DFT results

HSEsol run on Ag3RhCo6 (space group P3m1) finished: density of states within about 0.2 eV of the Fermi level = 0.324 states/eV per atom, spin polarisation near the Fermi level = -23.32 %, largest spin moment on one atom = 2.231 μB